Simulation summary

K single atom + V_S(top) + V_S(bottom), nearest pair, in free-standing 1T-TiS2 monolayer | rev-vdW-DF2 on r2SCAN+rVV10 geometries (remark: the same calculation in r2SCAN+rVV10 missed its lab check; the empty opening is metastable) | transition-state energy for penetration relative to the free atom -0.59 eV | saddle-point energy for permeation through the sheet, relative to an adatom on the pristine sheet 2.62 eV
Au (space group Fm-3m), free-standing 0.41 nm thick (100) film, 2 atomic layers | RPBE on rescaled r2SCAN geometries (remark: not checked against measurements) | excess energy with respect to bulk at 0 K 0.387 eV atom⁻¹ | excess energy per unit nominal surface area at 0 K 0.70 J m-2
α-cristobalite SiO2(101) with 4.9 single silanols per nm², band of the Si-O stretch of O bonded to Hf and Si (mixed with the Hf-O stretch of O bonded to Hf and Si; one mode per cell) at the reacting site before the step Hf-O-H* + ZrCl4 → Hf-O-ZrCl3* + HCl (earlier: HfCl4 binds at O-H and loses Cl as HCl, then H2O replaces the grafted group's Cl with OH, releasing HCl (three times)), 1.6 nm² cell | PBEsol | average length of the stretching bonds 1.619 angstrom
Bi-doped 4H-SiC (P6₃mc, 3.0×10²¹ cm⁻³, 6.25% of C sites substituted), ordered array of neutral impurities on hexagonal (h) sites, 4 nearest-neighbor Si, pure host's r2SCAN lattice, local symmetry 3m, spin-orbit coupling neglected | r2SCAN (remark: not checked against measurements; another form is close in energy, and other methods may prefer it; one dopant per cell can't show mixed charge states) | free carriers per dopant in the host bands 0.00
RuI2(CO) → RuI(CO) + I (gas phase) | CCSD(T)//ωB97X-D3(BJ) (remark: not checked against measurements; a ground state's spin is unsure) | bond cleavage energy at 0 K 2.38 eV
Si-doped polar orthorhombic HfO2 (Pca2₁) with Si on 3.12% of cation sites, zero stress, one Hf31SiO64 special quasirandom structure (SQS) | LDA | average low-frequency dielectric constant at constant strain 21.9 | clamped static relative permittivity along a (long axis) 19.2 | static relative permittivity ε_r along the b axis at constant strain 24.4 | clamped static relative permittivity along the polar axis c 22.2
amorphous multicomponent oxide with In, Ga and Zn cations in a mole ratio of 4:2:3, O atom (of a hydroxyl; neighbours In at 2.08 Å (which has 6 O), In at 2.18 Å (5 O), Zn at 2.27 Å (5 O); H at 1.010 Å; 1.01 Å from the defect) at interstitial H (charge +1; as a hydroxyl; nearest metals Zn at 2.5 Å, Zn at 2.5 Å, In at 2.5 Å, Ga at 2.8 Å and Ga at 2.8 Å) | r2SCAN with half a core hole (remark: such values missed their lab check; a learned potential made the glass) | O K-edge absorption onset shift relative to the same atom without the defect 1.26 eV | change in oxygen K-edge X-ray absorption centroid energy from that of the same atom without the defect 1.49 eV
reduced-density amorphous InGaZnO4 (ρ = 5.24 g cm⁻³), Zn atom (neighbours O at 1.97, 2.02, 2.04 and 2.09 Å; H at 1.74 Å; nearest metal In at 2.99 Å; 1.74 Å from the defect) at interstitial H (charge 0; as H on metal; nearest metals Zn at 1.7 Å, Zn at 2.3 Å, Zn at 2.9 Å, Ga at 3.1 Å and In at 3.4 Å) | HSE06 on r2SCAN geometries (remark: a learned potential made the glass; the isotropic part lacks core polarization; this form is never the stable one in HSE06) | a_iso(⁶⁷Zn) 5.3 MHz | ⁶⁷Zn hyperfine tensor eigenvalue closest to zero -0.1 MHz | zinc-67 principal hyperfine parameter A of intermediate magnitude -10.0 MHz | largest-magnitude principal component of the zinc-67 hyperfine interaction 26.1 MHz